DFT results

r2SCAN+rVV10 gives Au1 Ge1 Se3 [P-1] an E_f of -0.19 eV per atom.
HSE06 hybrid DFT predicts that niobium molybdenum oxide (Nb2MoO6) [Pna21] has a net spin moment of 0.00 μ_B/atom.
r2SCAN+rVV10 predicts that Sn2IrO6 [P42/mnm] has an E_f of -1.57 eV per atom.
r2SCAN meta-GGA gives strontium nickel carbide (SrNi2C2) [Amm2] an E_f of 0.04 eV per atom.
DFT (PBEsol) predicts that titanium niobium sulfide (TiNb2S4) [Pnnm] has a K_0 of 116 GPa.
r2SCAN+U gives lead copper oxide (Pb2Cu2O7) [Fd-3m] a largest atomic magnetic moment of 0.90 μ_B, a net magnetization of 0.00 T, a Fermi-level spin polarization magnitude of 0.00 % and a min(E_non-FM) − E_FM of -51 meV per magnetic atom.
r2SCAN meta-GGA gives potassium thallium bismuth fluoride (K2TlBi2F10) [P4/mbm] an E_f of -2.61 eV per atom.
r2SCAN meta-GGA gives gallium niobium nitride (GaNb3N6) [P21/m] a computed band gap of 1.10 eV.
r2SCAN meta-GGA predicts that scandium tungsten nitride (Sc2W3N6) [Cm] has a net spin moment of 0.00 μ_B/atom.
r2SCAN+rVV10 predicts that As6 Ge3 S1 [C2/m] has a theoretical density of 4.86 g/cm³, an E_hull (compound itself excluded from the hull) of 21 meV atom⁻¹ and a cohesive energy of the solid of 3.45 eV per atom.
r2SCAN meta-GGA gives CdGa2ZrO6 [C2/c] a volume per atom of 11.5 Å3/atom.
r2SCAN meta-GGA gives indium silicide (In7Si2) [P-3m1] a volume per atom of 25.8 Å3/atom.
HSE06 hybrid DFT gives cesium lithium magnesium arsenide (Cs6Li4MgAs28) [Fd-3m] a computed minimum direct band gap of 1.60 eV and a theoretical density of 2.74 g/cm³.
r2SCAN meta-GGA gives intermetallic MgAu [Pnma] an E_f of -0.55 eV per atom.
r2SCAN meta-GGA gives manganese cobalt nickel arsenide (Mn2CoNiAs2) [R3m] an E_f of -0.33 eV per atom.
As measured, B3 Li1 O5 (Pna21) has a density of 2.474 g/cm³ (single crystal). r2SCAN meta-GGA predicts that B3 Li1 O5 [P21] has a theoretical density of 3.04 g/cm³, an E_hull (compound itself excluded from the hull) of 75 meV atom⁻¹ and a cohesive energy of the solid of 6.33 eV per atom.
r2SCAN meta-GGA gives Ag1 Nb1 O4 [Pc] a volume per atom of 12.3 Å3/atom.
r2SCAN meta-GGA gives neodymium zirconium nitride (Nd2Zr3N3) [P21/c] a theoretical density of 7.21 g/cm³, an E_hull (compound itself excluded from the hull) of 53 meV atom⁻¹ and a N(E_F) of 0.57 per eV per atom.
r2SCAN meta-GGA gives copper beryllium oxide (Cu2Be2O5) [Pm] a net spin moment of 0.02 μ_B/atom.
r2SCAN+U+rVV10 predicts that yttrium bismuth nickel oxide (Y2BiNiO6) [P1] has a computed minimum direct band gap of 1.41 eV.
a learned potential, on a structure that the potential relaxed and DFT didn't predicts that potassium cadmium bismuth arsenide (KCd4BiAs4) [P2/m] has a MLIP-relaxed volume (no DFT relaxation) of 25.20 Å3/atom, a formation energy from a machine-learning potential on its own relaxed structure without DFT relaxation of -0.188 eV per atom and a machine-learned force field energy above the hull of competing phases (MLFF-optimised geometry, not optimised by DFT) of 54 meV atom⁻¹.
r2SCAN meta-GGA gives FePd2Se2 [Ibam] a volume per atom of 16.7 Å3/atom.
r2SCAN+rVV10 gives BaTi2Se5 [P21/m] a net spin moment of 0.00 μ_B/atom.
r2SCAN meta-GGA predicts that intermetallic TiV5Ga2 [Pmmm] has an E_f of -0.26 eV per atom.